{"formula": "Ti substituting for Mo at the (114)[1-10] symmetric tilt grain boundary in C11b MoSi2", "case": "substituting for Mo 2.6 Å from the boundary plane, one solute atom per 0.81 nm²", "xc": "r2SCAN", "remark": "not checked against measurements", "segregation energy from a substitutional site in bulk MoSi2 (negative if bound) [eV]": -0.16}